Simulation summary

atomic O adsorbed on bare wurtzite ZnO(10-10), areal density of adsorbates: 0.75 nm⁻²
functional: ωB97M-V//r2SCAN+rVV10
remark: not checked against measurements; a bond of the surface opens
adsorption energy, defined as E(adsorbate/surface) − E(surface) − E(free adsorbate): -1.73 eV
adsorption energy using one-half the total energy of free O2 as the zero: 0.95 eV

InGaZnO4 in the amorphous state, Ga atom (with a share of the trapped electrons; neighbours O at 1.89, 1.96 and 1.96 Å; nearest metal Ga at 2.51 Å; 1.84 Å from the defect) at an O vacancy (charge 0; the missing O was bonded to 1 In and 2 Ga; nearest metals Ga at 1.6 Å, Ga at 1.8 Å, In at 2.3 Å, Zn at 2.9 Å and Zn at 3.0 Å)
functional: LAK on r2SCAN geometries
remark: such values missed their lab check; a learned potential made the glass
⁷¹Ga NMR quadrupolar coupling parameter C_Q: -28.1 MHz
EFG asymmetry parameter η: 0.44